Computed values

* AuAl (space group P4/nmm, no. 129), neutral Al vacancy defect ($\mathrm{Vac_{Al}}$), 32-atom cell: DFT (r2SCAN) near-Fermi-level density of states (DOS, window half-width ≈ 0.4 eV) 0.211 states/eV per atom
* NbGeTe$_{4}$, neutral Te vacancy defect ($\mathrm{Vac_{Te}}$) (next to 2 Nb and 3 Te) in a sheet, 36-atom cell: DFT (r2SCAN) (remark: doubtful: the cells may differ in a second way, such as a distortion that only some of them made, so their differences needn't come from the stated change) near-Fermi-level density of states (DOS, window half-width ≈ 0.4 eV) 0.392 states/eV per atom
* BaAuGe (space group P63/mmc): hybrid DFT (HSE06) near-Fermi-level density of states (DOS, window half-width ≈ 0.4 eV) 0.644 states/eV per atom
* Ti4MnRh3 (space group P4/mmm), Ru substituting for Rh (next to 1 Mn, 5 Rh and 8 Ti), 1 in 12: DFT-PBEsol (remark: doubtful: the cells may differ in a second way, such as a distortion that only some of them made, so their differences needn't come from the stated change) near-Fermi-level density of states (DOS, window half-width ≈ 0.4 eV) 0.912 states/eV per atom